formula  case  functional  remark  enthalpy of mixing from the two-dimensional end members MoSeTe and MoSTe of the same structure type [meV per atom]
ordered MoSe0.5S0.5Te  atomically thin sheet  WC  doubtful: it includes the strain energy of another functional's geometry  -2.802
ordered MoSe0.25S0.75Te  atomically thin sheet  Stillinger-Weber (force field)  doubtful: the cell and its end members may not have kept one structure  0.362